Q: What does r2SCAN+rVV10 give for CsAlTe2 [C2/c]?
A: The bulk modulus is 14 GPa.

Q: What does the study of doping limits (r2SCAN, against HSE06's band edges) give for SrCa₃Cu₄N₄ [Imm2, #44]?
A: The n-type doping limit below the conduction-band bottom is -0.94 eV and the p-type doping limit above the valence-band top is -0.62 eV.